First-principles data

| Formula | Method | Sc-Cl distance in the transition state (breaking bond) [Å] | Magnitude of the transition state's imaginary frequency (rigid slab) [cm-1] | Net Bader charge on the adsorbate in the transition state [e] | Zero-point correction to the forward barrier [eV] |
|---|---|---|---|---|---|
| reaction ScCp2Cl* → ScCp2* + Cl* on Sc/Si-terminated ScSi(010) (axes c < a < b) | rev-vdW-DF2 | 3.53 | 69 | -0.95 | -0.02 |